- Zr₂PtNi in Amm2: DFT (PBEsol) cell volume per atom 17.6 Å³ per atom
- GeBi₂Sb₂Te₇ in P3m1: hybrid DFT (HSE06) calculated largest eigenvalue gap in the neighborhood of the Fermi level 0.452 eV, calculated energy gap between occupied and unoccupied states 0.452 eV
- Cs4NaAgTa2S8 in F222: MACE-MPA-0 (machine-learned potential) cell volume per atom 35.7 Å³ per atom
- B1 lithium chloride (110), 14.6 Å film: DFT (PBE) CBM depth below vacuum 1.60 eV
- HfMoCN in P3m1: MACE-MPA-0 (machine-learned potential) wavenumber of the lowest-lying optical phonon at the Brillouin zone centre (negative if imaginary) 115.0 cm-1
- delta-MoN in P63mc, C substituting for N (site 2 of 2), 1 in 16: DFT (PBEsol) cell parameter a 5.687 Å, length of lattice vector c 5.630 Å, mean distance between the dopant and its 6 nearest neighbours 2.149 Å, ΔV_atom/V_atom 0.203 %
- HgZnSeTe (112̄0) in R3m, 6.6 Å film: DFT (PBE) CBM depth below vacuum 4.16 eV
- InGa2As3 in Imm2, (100) surface, 4.1 Å film: DFT (PBEsol) CBM depth below vacuum 3.67 eV
- ordered Ta₀.₅Nb₀.₅C (010) in R3̄m, 7.9 Å film: DFT (PBEsol) density of states within about 0.2 eV of the Fermi energy 0.487 states/eV per atom
- MgZnSSe in P3m1: DFT (PBE) cell parameter a 4.034 Å, length of lattice vector c 6.642 Å
- GaAlSb2 in Cm: DFT (PBE) cell volume per atom 23.9 Å³ per atom
- AlB2-type yttrium diboride (112̄0), 6.5 Å film: DFT (PBE) electron work function 3.07 eV
- YSc₂AlO₆ in R3: DFT (LDA) C44 87.23 GPa, highest Γ-point phonon frequency of the simulation cell 669.7 cm-1, mixing energy relative to YAl₃O₆ and YSc₃O₆ in the R3 structure 50.32 meV/atom, Poisson's ratio (Hill) 0.314, polycrystalline P-wave velocity 8.230 km s⁻¹, aggregate shear-wave velocity VS 4.290 km s⁻¹
- In6Se5S in Cm, sheet, 2 layers: PBE+D3(BJ) directionally averaged hole effective mass (harmonic mean) 2.608 m0
- Ta₂NbC₃ in P3̄m1, neutral tantalum on the niobium site (Ta_{Nb}), 24-atom cell: DFT (PBE) density of states within about 0.4 eV of the Fermi energy 0.299 states/eV per atom
- YF3 in Pm-3m, Mn substituting for Y, 1 in 8: DFT (PBEsol) substitution energy E_sub 8.05 eV
- PdGa₅ in I4/mcm, lead at the gallium position (Pb_{Ga}) (2-fold site), 1 in 20: PET-MAD-S 1.6 (machine-learned potential) substitution energy E_sub 1.30 eV
- ordered GaSe₀.₅S₀.₅ in C2/m: rev-vdW-DF2 directionally averaged hole effective mass (harmonic mean) 0.274 m0
- nickel monosilicide, (001) thin film, about 9 Å thick: DFT (PBEsol) cell parameter a 4.468 Å, lattice parameter b 4.468 Å, avg. NN distance rNN 2.308 Å, thickness excluding van der Waals radii 7.632 Å
- Pb₄SnSe₅ (100) in I4/mmm, 4.3 Å film: DFT (PBEsol) avg. NN distance rNN 2.803 Å, z_max − z_min of the slab's atomic positions 2.315 Å, minimum interatomic distance 2.763 Å
- VNbSe₂S₂ in P3m1, bromine at the selenium position (Br_{Se}) (next to 3 Nb), 1 in 8: rev-vdW-DF2 density of states within about 0.4 eV of the Fermi energy 0.647 states/eV per atom, degree of spin polarisation around EF 14.67 %, largest local spin magnetic moment μ_spin 0.788 μB
- Zr5Al2C3 in C2/m, neutral C vacancy (site 2 of 2), 30-atom cell, from the pure elements: DFT (r2SCAN) formation energy 3.37 eV
- Cd₄Zn₂SeSTe₄ in C2: PET-OMAD-S (machine-learned potential) cell volume per atom 29.3 Å³ per atom
- PdAu in R-3m, neutral Pd vacancy, 32-atom cell: DFT (PBEsol) average nearest-neighbor outward relaxation at the defect site -0.028 Å, largest atomic shift in the host crystal 0.048 Å